monoclinic cadmium mercury oxide (CdHg3O4) (space group Pm), +2% biaxial strain in the (010) plane, other dimensions held / HSE06+D3(BJ) (remark: without LO-TO splitting) / top zone-centre optical mode: 612 1/cm